DFT results

| crystal | space group | theory | result |
|---|---|---|---|
| HfRh4VZn2 | P4/mmm, no. 123 | r2SCAN meta-GGA | ρλ figure of merit along the worst transport axis 28.1 ×10⁻¹⁶ Ω m²; current spin polarization 14 % |
| Ca2Zn3Ge | Fmmm | r2SCAN meta-GGA | ρλ figure of merit along the worst transport axis 26.7 ×10⁻¹⁶ Ω m² |
| AgI3Tl | P21/m, no. 11 | r2SCAN+rVV10 | ρλ figure of merit along the worst transport axis 308 ×10⁻¹⁶ Ω m² |
| La8AuZn2 | C2/m | r2SCAN meta-GGA | ρλ figure of merit along the worst transport axis 34.1 ×10⁻¹⁶ Ω m² |
| GaGe2Pt7 | I4/mmm, no. 139 | r2SCAN meta-GGA | ρλ figure of merit along the worst transport axis 18.1 ×10⁻¹⁶ Ω m² |
| AmSi2 (americium disilicide) | I41/amd, no. 141 | r2SCAN meta-GGA | ρλ figure of merit along the worst transport axis 52.4 ×10⁻¹⁶ Ω m² |
| Ca2Pd5Sn | I4mm, no. 107 | r2SCAN meta-GGA | ρλ figure of merit along the worst transport axis 118 ×10⁻¹⁶ Ω m² |
| MnNbV | Amm2, no. 38 | r2SCAN meta-GGA | ρλ figure of merit along the worst transport axis 35.1 ×10⁻¹⁶ Ω m² |
| Fe2O9ScSr3 | P-3m1, no. 164 | r2SCAN+U | ρλ figure of merit along the worst transport axis 41.9 ×10⁻¹⁶ Ω m²; current spin polarization 99 % |
| Ag2In3NiY3 | P-62m, no. 189 | r2SCAN meta-GGA | ρλ figure of merit along the worst transport axis 32.3 ×10⁻¹⁶ Ω m² |
| AgCuF8Tl2 | P-1, no. 2 | r2SCAN+U | ρλ figure of merit along the worst transport axis 255 ×10⁻¹⁶ Ω m² |
| CrGe4Ni15 | P4/mmm, no. 123 | r2SCAN meta-GGA | ρλ figure of merit along the worst transport axis 50.4 ×10⁻¹⁶ Ω m²; current spin polarization 12 % |